First-principles data

Al4FeMn4Ni4Ru3 [P-43m, no. 215] by r²SCAN => electronic DOS in a window of about ±0.4 eV centered on the Fermi energy 0.522 states/eV per atom, spin polarisation near the Fermi level 70.67 %, largest on-site spin moment 3.383 Bohr magnetons